Compound	Symmetry	System	Functional	Transition level above valence band (+1/-1) [eV]	Transition level below conduction band (+1/-1) [eV]
CaBr2·6H2O	P321	Cl_O, 3e Wyckoff site, (x, y, z) = (0.3, 0, 0)	DFT-HSE06	2.13	3.24